DFT results

| compound | symmetry | theory | heat of formation [eV/atom] |
|---|---|---|---|
| AuSO<sub>2</sub>AsF<sub>6</sub> | P2<sub>1</sub>/c, no. 14 | r2SCAN | -1.6 |
| La36W5O66(SO6) | P-1 | r2SCAN | -3.4 |
| CsN<sub>2</sub>O<sub>6</sub> | C2/c, no. 15 | r2SCAN | -0.6 |
| AlBiTeO<sub>6</sub> | P-31c, no. 163 | HSE06 | -1.7 |